Simulation summary

Within r2SCAN meta-GGA, YHf₂Au₇ (051) [Pmmn, no. 59] is found to have a work function Φ of 4.45 eV.
Nd₃MgAlS₇ [P6₃, no. 173] was studied in r2SCAN meta-GGA, where its heat of formation equals -2.06 eV/atom.